Simulation summary

hexagonal ditantalum nitride (P-31m), point defect O_i (q = 0), Ta-rich limit, 27-atom supercell
functional: GGA-PBE
formation energy: -1.5 eV

Ga4Al2AsN3P2 (C2)
functional: PET-OMAD-S (machine-learned potential)
formation energy: -0.5 eV/atom

Zn2PI (R3m), free-standing 2D crystal, thickness of 4 layers
functional: SevenNet-l3i5+D3(BJ) (machine-learned potential)
cleavage energy: 0.4 J/m2

Mg2CoO4 (Fd-3m), Li substituting for Mg, 1 in 8
functional: GGA-PBE
lattice constant a: 8.386 Å
mean distance from the doped site to its 6 nearest neighbours: 2.127 Å
change in volume per atom: -0.773 %

Cd2ZnSeTe2 (P3m1)
functional: HSE06@PBE
computed band gap: 1.1 eV

Sn4SiGe5 (Imm2), Sb substituting for Sn (site 2 of 4), 25% Sb
functional: PBE+D3(BJ)
density of states within about 0.4 eV of the Fermi level: 0.254 states/eV per atom

Janus SnSSe (P3m1), free-standing 2D crystal, thickness of 4 layers
functional: HSE06@PBE
remark: doubtful
ionization potential: 6.8 eV

HfSiC2 (R3m), point defect Bi_Hf, (0001) biaxial strain ε_∥ = +2.25% (ordered-cell indexing), 1 of 7 sublattice sites
functional: LDA
remark: doubtful: it includes the strain energy of another functional's geometry
substitution energy: 4.0 eV

Si2CGe (P3m1), (11-20) surface, 6.8 Å film
functional: LDA
surface energy: 0.5 J/m2

CuCrS2 (copper chromium disulfide) (R3m), (11-20) surface plane, 6.9-Å-thick slab
functional: GGA-PBEsol
surface energy: 0.8 J/m2

ZnIn2Se4 (zinc indium selenide) (I-4), point defect Se_i (q = 0), 35-atom supercell, referenced to the pure elements
functional: GGA-PBEsol
formation energy: 1.6 eV

NbMoAl10 (R-3)
functional: r²SCAN
lattice constant a: 4.950 Å
lattice constant c: 26.35 Å